compound, space group, system, theory, remark, result
TaC, Fm-3m, "interstitial He, most stable site, He next to 4 C and 4 Ta, He taken from He gas", PBEsol on rescaled r2SCAN geometries, not checked against measurements, solution energy (without zero-point energy) 5.90 eV; solution energy (with zero-point energy from r2SCAN) 6.04 eV
Mo2N, I41/amd, Pd on N's site, optB86b-vdW on r2SCAN geometries, "not checked against measurements; the host's order may not be its lowest; the perfect host can distort, which makes this less sure", solution energy (against bulk Pd and N2) 6.09 eV
TaTiN2, #141, "Mg_Ti, ordered alloy", PBEsol on r2SCAN geometries, not checked against measurements, solution energy (against bulk Mg and bulk Ti) 1.11 eV
TiAl3, I4/mmm, Sc on Ti's site, optB86b-vdW on r2SCAN geometries, not checked against measurements, solution energy (against bulk Sc and bulk Ti) 0.23 eV
interstitial Co in amorphous Na2Si2O5, -, "charge state q = -1, electron chemical potential at midgap, average over the cells' most stable sites", DD-PBE0 on r2SCAN geometries, not checked against measurements; a learned potential made the glass, solution energy (against a free Co atom) 1.76 eV
Ta2C, P-3m1, interstitial Cr, RPBE on r2SCAN geometries, not checked against measurements, solution energy (against bulk Cr) 4.95 eV
Ni3Si, Pm-3m, "Os on Si's site, rich limits set by the pure elements or spontaneous vacancies, ignoring other compounds", PBEsol on r2SCAN geometries, not checked against measurements, "solution energy (Ni-rich, Os from bulk Os) 1.27 eV; solution energy (Si-rich, Os from bulk Os) 3.38 eV"
AlMo3, #223, Nb_Al, r²SCAN, not checked against measurements, solution energy (against bulk Nb and bulk Al) 1.75 eV
Nb4N3, #139, "Ni_N, most stable of the symmetry-inequivalent sites, chemical-potential limits from the pure elements or the onset of spontaneous vacancies, other compounds neglected", r²SCAN, not checked against measurements, "solution energy (Nb-rich, Ni from bulk Ni) 2.49 eV; solution energy (N-rich, Ni from bulk Ni) 4.67 eV"
Al3Ru2, #139, "Ni_Al, energetically preferred site among the inequivalent ones", r²SCAN, not checked against measurements, solution energy (against bulk Ni and bulk Al) 1.77 eV
Pd2Si, #189, "W_Si, energetically preferred site among the inequivalent ones", optB86b-vdW on r2SCAN geometries, not checked against measurements, solution energy (against bulk W and bulk Si) 3.49 eV
V2AlC, P63/mmc, "Cl trapped at a vacancy of C, Cl next to 6 V, including the vacancy's formation, Cl taken from HCl with release of H2, removed C referred to the pure element", RPBE on rescaled r2SCAN geometries, not checked against measurements, solution energy (without zero-point energy) 4.96 eV; solution energy (with zero-point energy from r2SCAN) 4.99 eV